Calculated properties

## Na2BaSrB2O6 (Cm), -1% biaxial strain in the (100) plane
HSE06 results
distance from Ba to its farthest first-shell neighbor: 3.391 angstrom
(100) out-of-plane strain: 0.662 %